First-principles data

We ran RPBE//rev-vdW-DF2 on the decomposition of adsorbed Ru(acac)3 to adsorbed Ru(acac)2 and adsorbed acetylacetonate on the ruthenium (0001) surface precovered with 12.6 silicon atoms per square nanometer (1.59 nm² cell, acac: acetylacetonate) (remark: the layer has a lower arrangement that the search missed; the search may have missed a lower arrangement of the layer; the path may rise further; only an estimate, as no saddle converged) and found that its transition-state energy referenced to the vapor-phase reactant is 2.11 eV.